DFT results

Compound, Space group, Case, Theory, Remark, Result
magnesium germanium arsenide, No. 122, -, "the study of doping limits (r2SCAN+rVV10, against HSE06's band edges)", -, "lowest Fermi level attainable by p-type doping, referenced to the VBM 0.14 eV; EC − EF at the n-type doping limit 0.17 eV"
(1 0 0) ordered HgSe0.25S0.75 surface, No. 215, -, r²SCAN, -, surface energy per unit area 0.17 J/m^2
Sn2Zn7Na2As8, No. 137, -, r2SCAN+rVV10, -, E_form -0.32 eV/atom
(0 0 1) Ru4CsSi2As2 surface, No. 123, -, r²SCAN, -, surface energy per unit area 0.32 J/m^2
Nb3Ta4Te14, No. 12, -, r2SCAN+rVV10, -, net magnetization 0.00 Bohr magnetons per atom
(1 0 0) Mg4As2Te surface, No. 227, -, r2SCAN+rVV10, may be polar, surface energy per unit area 0.87 J/m^2
Co2Rh, C2/m, (11-2) surface, r²SCAN, -, surface energy per unit area 2.33 J/m^2
(4 1 1) BiPt4Pd4 surface, No. 139, -, r²SCAN, -, work function Φ 5.01 eV